Calculated properties

tetragonal PbTiO₃ in No. 99, Ca_Ti defect by DD-RSH-CAM -> ε(0/2−) − Ev 0.59 eV, Ec − ε(0/2−) 3.27 eV
2-atom magnesium cluster on oxygen-covered W(110) (1/2 monolayer, three-fold hollows, 2×1), best structure found, including reacted configurations by r2SCAN+rVV10 (remark: this method missed its lab check; it reacts with the surface, and a lower structure may well be missing) -> island binding energy per atom with respect to well-separated adatoms (> 0 if bound) 0.11 eV, ΔE per atom relative to bulk metal -0.35 eV, E_bind per atom, free-atom reference (positive = stable) 2.17 eV
bare Si0.5Ge0.5(100), with buckled dimers (p(2×2)), surface Si atom (bonded to 3 Ge, and to N of the adsorbate; 0.4 Å below the adsorbate-free surface's top heavy atom) beside reacted Sn(NMe2)4 (split into C6H18N3Sn (on Ge and Si) and C2H6N (on Si)), coverage 0.82 per nm² by r2SCAN ΔSCF on r2SCAN+rVV10 geometries (remark: its lab check passed, but had no case like this; one random arrangement of the alloy; other products may be lower) -> Si 2p3/2 binding energy (referenced to the vacuum level of the adsorbate-free surface, calibrated to one measured line) 104.72 eV, XPS chemical shift of Si 2p3/2 from the substrate component 0.51 eV, Si 2p3/2 core-level shift excluding final-state screening, relative to the same line of the substrate 0.28 eV, Si 2p3/2 XPS shift due to final-state effects, measured from the substrate's own peak 0.23 eV
layered hexagonal phase of AlN containing magnesium at 8.33% and titanium at 8.33% of the cation sites, constrained to stay flat, lattice-matched in plane to wurtzite (0001), biaxially strained by +1%, one SQS supercell (Al₄₀Mg₄Ti₄N₄₈) by DFT-r2SCAN (remark: not checked against measurements) -> a lattice parameter 3.182 Å, c-axis lattice parameter 4.367 Å
Ge adatom on free-standing monolayer h-BN by r2SCAN+rVV10 (remark: the conduction band edge is a weakly bound state; such values missed their lab check) -> Ec − ε(2+/+) 7.02 eV, Ec − ε(+/0) 4.54 eV, Ec − ε(0/−) 0.81 eV
amorphous LaAlO₃ with one added Co atom, EF at midgap by PBEsol on r2SCAN geometries (remark: not checked against measurements; a learned potential made the glass) -> charge state with the lowest formation energy 2 e
VN in Fm-3m, in tension along [100], other stresses relaxed by DFT-r2SCAN (remark: in r2SCAN the structure is unstable, or nearly so, even before it's strained; run without spin, though a magnetic state lies lower at the highest stress) -> shortest V–N bond length at peak stress among bonds present in the unstrained crystal 2 Å, maximum V–N bond length at peak stress (bonds as defined in the unstrained crystal) 2.36 Å
(011̄2) InF₃ surface, ligand transfer F* + SiHCl(CH3)2 → H* + SiFCl(CH3)2, which hands H to a top In atom (originally bonded to 6 F), cell area 1.17 nm² by r2SCAN+rVV10 (remark: other bonds change too) -> zero-point correction to the activation barrier (from an intermediate) -0.02 eV, ZPE(TS) − ZPE(separated reactants) 0.01 eV, ΔZPE of reaction (separated reactants → separated products) -0.04 eV
In-Zn-O in the amorphous phase (In:Zn at. ratio 1:2), O atom (bonded to 1 In and 3 Zn; 2.56 Å from the defect) at an O vacancy holding two H (charge 0; as two H on metals; the missing O was bonded to 2 In and 1 Zn; nearest metals Zn at 1.8 Å, In at 1.9 Å, In at 2.4 Å, In at 3.1 Å and Zn at 3.6 Å) by DFT-r2SCAN (remark: not checked against measurements; a learned potential made the glass; with the core hole its sign may differ) -> O 1s XPS binding energy shift (initial-state approximation) referenced to the mean of all O sites in the defect-free film 0.21 eV, O 1s BE shift (initial state only, same atom, defective minus pristine) 0.28 eV
Cu in No. 225, random substitution of copper by tungsten, 2.9 defects per 100 lattice sites by DFT-PBEsol -> typical W–W nearest-neighbor distance 3.96 Å, typical dNN(W→Cu) 2.55 Å, typical Cu–Cu nearest-neighbor distance 2.51 Å
gaseous Sb(SH), name: (sulfanyl)antimony by G0W0@ωB97X-D3(BJ)//ωB97X-D3(BJ) (remark: not checked against measurements) -> ionization energy of occupied level 7, counted from the highest, degenerate levels grouped 14.1 eV, ionization energy of occupied level 8, counted from the highest, degenerate levels grouped 15.9 eV, ionization energy of occupied level 9, counted from the highest, degenerate levels grouped 17.2 eV, ionization energy of occupied level 10, counted from the highest, degenerate levels grouped 22.6 eV
glassy MgAl₂O₄, one H2 molecule, energetically preferred site in one glass model, centered 2.45 Å from the nearest atom of the unperturbed network, closest approach H–O at 2.28 Å by r2SCAN+rVV10 (remark: not checked against measurements; a learned potential made the glass) -> incorporation energy relative to the isolated gas species (negative if bound) 0.12 eV, solution-energy zero-point correction ΔE_ZPE 0.14 eV
bond-breaking step MoO₂I₂* → MoOI₂* + oxygen adatom on molybdenum (321) with a preadsorbed CH₃ density of 7.2 nm⁻², A = 1.11 nm² by rev-vdW-DF2 (remark: the saddle has no imaginary mode on a rigid slab; the layer rearranges into a higher form than its reference, and a lower one may exist; the search may have missed a lower arrangement of the layer) -> transition-state Mo–O bond length for the bond being broken 2.79 Å, net atomic Bader charges summed over the adsorbate in the transition state -2.14 e, ΔZPE‡ (forward) -0.01 eV
amorphous Ga-Zn oxide (Ga:Zn = 1:2), Zn atom (with a share of the trapped electrons; neighbours O at 1.95, 1.96 and 2.07 Å; nearest metal Zn at 2.45 Å; 1.98 Å from the defect) at an O vacancy holding one H (charge -1; as H on metal; the missing O was bonded to 1 Ga and 3 Zn; nearest metals Zn at 1.7 Å, Ga at 1.9 Å, Zn at 1.9 Å, Zn at 2.0 Å and Zn at 3.5 Å) by LAK on r2SCAN geometries (remark: such values missed their lab check; a learned potential made the glass; it may ionize in a larger cell; metals trap two of the electrons, and in HSE06 such forms are almost never as stable as charge +1) -> ⁶⁷Zn quadrupole coupling C_Q (eQV_zz/h) 18.4 MHz, asymmetry parameter of the nuclear quadrupole interaction 0.42
reaction AlH(CH3)2* → AlH(CH3)* + CH3* on Al/Ni-terminated NiAl(110) precovered with 3.0 Me-amd per nm², 1.64 nm² cell, Me-amd: N,N'-dimethylacetamidinate by rev-vdW-DF2 (remark: this method missed its lab check on clean surfaces' barriers; the barrier may be too high, as the path starts above the reactants' lowest state; the layer rearranges into a higher form than its reference, and a lower one may exist) -> ETS − EIS, with the adsorbed reactant as initial state 0.60 eV, transition-state energy relative to the separately adsorbed products 1.00 eV, apparent activation barrier, referenced to the gas-phase reactant -0.35 eV
Se-doped SnO₂ (P42/mnm, 1.04% of O sites substituted, 5.7×10²⁰ cm⁻³), neutral dopants in periodic images, cell of undoped host at r2SCAN, Cs, no SOC by TASK on r2SCAN geometries (remark: not checked against measurements; another form is close in energy, and other methods may prefer it) -> computed mean energy of the lowest Se p level in the gap (above the valence band edge) 0.28 eV, computed bottom of the lowest Se p level in the gap (above the valence band edge) 0.27 eV, computed top of the lowest Se p level in the gap (above the valence band edge) 0.30 eV, filling of the lowest Se p level in the gap 100 %, share on Se of the lowest Se p level in the gap 26 %